Computed values

## cubic BaNbO₃, Ti at the Nb position (Ti_{Nb}), dopant: Ti, 12.5%
PBEsol results
electronic density of states near the Fermi level (within about 0.4 eV): 0.260 states/eV per atom

## Zn₃PbSe₄ in Pm-3m
r²SCAN results
mass density: 6.907 g/cm³
average nearest-neighbour interatomic distance: 2.786 Å
a-axis lattice constant: 5.571 Å
Pb–neighbour distance averaged over the 6 closest atoms: 2.786 Å
Zn–neighbour distance averaged over the 6 closest atoms: 2.786 Å